## Na$_{2}$KAs in Fm$\bar{3}$m, #225
PBEsol+D3(BJ) results
remark: without LO-TO splitting
highest zone-center phonon frequency: 186 cm-1

## tetragonal lead(II) titanate, +2% [100] uniaxial strain
DD-r2SCANH results
theoretical smallest direct gap: 4.196 eV

## Na$_{2}$Mg$_{2}$SbBi in P4mm, #99
PET-OMat-S (machine-learned potential) results
lowest optical phonon at the zone centre (negative if imaginary): 57.69 cm⁻¹
mean lattice thermal conductivity at 300 K: 1.225 W/(m K)
lattice thermal conductivity across the c axis at 300 K: 1.456 W/(m K)
lattice thermal conductivity along the c axis at 300 K: 0.764 W/(m K)
mean lattice thermal conductivity at 300 K with a single isotope of each element: 1.249 W/(m K)

## copper aluminum selenide (CuAlSe$_{2}$) in R3m, #160
r2SCAN+D3(BJ) results
formation energy: -0.63 eV/atom

## BiAg$_{3}$Te$_{4}$ in C2/m, #12
GGA-PBEsol results
formation energy: -0.06 eV/atom

## wurtzite boron nitride
non-SCC DFTB (tight binding) results
lowest optical phonon at the zone centre (negative if imaginary): 461.6 cm⁻¹

## CsK2InCl6 in R3, -1% biaxial strain in the (0001) plane
HSE results
theoretical band gap: 5.25 eV

## Sn$_{4}$PdCo$_{2}$ in R$\bar{3}$m, #166, under biaxial strain of +2.25% in the (0001) plane
r²SCAN results
remark: without LO-TO splitting
highest zone-center phonon frequency: 207 cm-1

## Al$_{2}$Mg$_{6}$N in Fm$\bar{3}$m, #225
HSE results
theoretical band gap: 0.00 eV

## Co$_{2}$Y$_{2}$Te in P$\bar{6}$m2, #187
GGA-PBEsol results
transverse speed of sound in a polycrystal: 2.561 km/s
elastic Debye temperature: 308.5 K

## InRu$_{3}$Y$_{4}$ in P4/mmm, #123, with the lattice vectors of Sc$_{4}$Ru$_{3}$In
HSE results
density of states within about 0.2 eV of the Fermi level: 0.376 states/eV per atom

## CdPt$_{4}$ in R$\bar{3}$m, #166
LDA results
density of states within about 0.2 eV of the Fermi level: 1.196 states/eV per atom

## NbRu4Al3 in Pmmm
SevenNet-0 (machine-learned potential) results
formation energy: -0.65 eV/atom

## Mg4RhAg in P4/mmm
SCAN+rVV10 results
volume: 17.5 Å³/atom

## H$_{3}$BOF$_{4}$ in P$\bar{1}$, #2, under an applied pressure of 6 GPa
DD-r2SCANH results
theoretical band gap: 14.97 eV

## Ag$_{2}$CuMg$_{3}$ in P4/mmm, #123, with the lattice vectors of Mg$_{3}$AuAg$_{2}$
r²SCAN results
resistivity from phonons at 300 K (in the basal plane): 4.698 μΩ cm
resistivity from phonons at 300 K (along c): 5.105 μΩ cm
electron-phonon coupling constant λ: 0.283
electrons' mean free path at 300 K: 20.59 nm

## HfAg$_{2}$Cs$_{2}$Se$_{2}$S$_{2}$ in C2, #5
GGA-PBEsol results
hole mass (harmonic mean over directions): 0.835 m_e
shear modulus (Hill average): 13.81 GPa
Young's modulus (Hill average): 35.02 GPa
highest zone-centre vibration of the computed cell: 353.4 cm⁻¹
energy of mixing from Cs2Ag2HfSe4 and Cs2Ag2HfS4 in the C222 structure: 1.378 meV/atom
Poisson's ratio (Hill average): 0.268

## PbSnZrBa$_{3}$O$_{9}$ in P3m1, #156
HSE results
remark: doubtful
hole mass (harmonic mean over directions): 1.161 m_e

## V6Mo3TiCr2 in Immm
r²SCAN results
mean distance from Ti to its 8 nearest neighbours: 2.669 Å

## Ga$_{2}$In$_{5}$P$_{5}$As$_{2}$ in R3m, #160, under biaxial strain of -0.75% in the (0001) plane
GGA-PBEsol results
volume: 24.4 Å³/atom

## NbTiGe$_{2}$As$_{2}$ in P4mm, #99
rev-vdW-DF2 results
density of states within about 0.4 eV of the Fermi level: 0.321 states/eV per atom

## Zr$_{3}$WSi$_{3}$Ge in Pm, #6
GGA-PBEsol results
volume: 16.6 Å³/atom

## Os2B3 in P63/mmc
PET-OMAD-S (machine-learned potential) results
shear modulus (Hill average): 191.6 GPa
Young's modulus (Hill average): 481.5 GPa
elastic constant C11: 505.9 GPa
elastic constant C12: 174.6 GPa
elastic constant C13: 227.2 GPa
elastic constant C33: 779.7 GPa

## Rb2KInI3Br in Pm, No. 6
r²SCAN results
remark: doubtful
hole mass (harmonic mean over directions): 1.538 m_e